DFT results

U2Mo (space group P6/mmm), (11-22) surface / r²SCAN+rVV10 / electron work function: 3.69 eV
KCu2Se2 (105) (space group I4/mmm) / r²SCAN+rVV10 / electron work function: 4.02 eV
ScNi2B2C (151) (space group Cmcm), spin-restricted / DFT-r2SCAN / electron work function: 4.09 eV
CaRhIr (010) (space group Cmcm) / DFT-r2SCAN / electron work function: 2.93 eV